Computed values

Calculations on a single Cl dopant replacing a host atom 4.3 Å under the Rh(111) surface with r2SCAN+rVV10 on rescaled rev-vdW-DF2 geometries (remark: the same calculation in rev-vdW-DF2 missed its lab check on pure metals; the slab may have a lower magnetic state) yield a Cl-for-Rh substitutional energy with μ(Cl) = E(HCl, gas) − ½E(H2, gas) and μ(Rh) = E(solid Rh) per atom of 3.64 eV.
Calculations on the Hf atom adsorbed on the Al-terminated (112) surface of D0_22 Al3Hf (lowest-energy displacement pattern found for the top atoms in the termination's own unit cell) with RPBE (remark: the same calculation in r2SCAN missed its lab check on pure metals' adatoms; its lowest form is Hf on Al's site plus Al adatom; a lower path may exist; no saddle was resolved above the path's highest minimum; the saddle point is unconfirmed; uses lower magnetic states in which it wasn't relaxed) yield a migration energy along [11-1] of 1.67 eV, a total activation energy of diffusion (E_form + E_mig) in the [11-1] direction, stoichiometric crystal at 300 °C of 3.13 eV, a diffusion barrier along [11-1] measured from the lowest-energy metastable state on the pathway of 0.66 eV, a hopping barrier across [11-1] of 1.52 eV, an activation energy for diffusion perpendicular to [11-1] (formation + migration), stoichiometric crystal at 300 °C of 2.98 eV and a saddle-point energy for migration across [11-1] relative to the path's lowest metastable state of 0.46 eV.
Calculations on the asymmetric 54.0° grain boundary (-2 -11 8)/(-4 -1 2) (Σ63) in L12 Al3Sc with DFT-r2SCAN yield a distance from the center of the largest interstitial hole to the nearest nucleus of 2.45 Å.
Calculations on gaseous B(OiPr) (name: isopropoxoboron) with ωB97M-V//ωB97X-D3(BJ) yield a cation relaxation energy (E_relaxed − E_neutral geometry) of -0.38 eV.